First-principles data

PET-OMat-S (machine-learned potential) gives Hf$_{3}$WO$_{8}$ (Amm2, no. 38) a modulus of rigidity (Hill average) of 101.4 GPa, an E$_{Hill}$ of 256.0 GPa, a ν$_{H}$ of 0.262, an aggregate compressional wave velocity V$_{P}$ of 5.435 km s⁻¹, a v$_{t}$ (polycrystal) of 3.086 km s⁻¹ and a Debye temperature from elastic constants of 459.1 K.
PBEsol gives Ni$_{4}$GeSi$_{3}$ (P2$_{1}$, no. 4) (under 6 GPa) a maximum distance from Ge to its first-shell neighbors of 2.688 angstrom and a relative volume variation of -3.124 %.
PBEsol predicts that HgZnSeTe (P3m1) (+3% biaxial strain in the (11-20) plane) has a lowest optical phonon frequency at Γ (imaginary shown as negative) of 31.37 cm⁻¹.
LDA gives Nb2W2Mo (C2/m) (-1% biaxial strain in the (001) plane) an average volume per atom of 15.9 Å³/atom.
GW (G₀W₀@PBE) gives AlBN2 (P3m1) (-2.4% biaxial strain in the (0001) plane) a calculated energy gap of 5.22 eV.
PBE gives ZrW$_{5}$N$_{6}$ (P$\bar{3}$1m, no. 162) (remark: without LO-TO splitting) an ω$_{max}$(Γ) of 578 cm⁻¹.
PBEsol predicts that Co4NiAl5 (P4/m) (-2.4% biaxial strain in the (001) plane) has an average volume per atom of 11.2 Å³/atom.
LDA predicts that WGeSi (Cmcm, no. 63) has a unit-cell edge length a of 4.587 angstrom, a unit cell dimension b of 7.965 angstrom, a unit-cell parameter c of 4.583 angstrom, a mass density of 11.29 g/cm3 and an average nearest-neighbor distance of 2.617 angstrom.